crystal & space group & case & observed & functional & calculated band gap [eV] \\
\hline
Ag2RhO2F & P-3m1 & - & - & B3LYP & 1.46 \\
InSb & Cmcm, orthorhombic & +3.6% (010) biaxial strain & unstrained InSb (cubic, F-43m): band gap = 0.18 eV (300 K) & DFT-LDA & 0.00 \\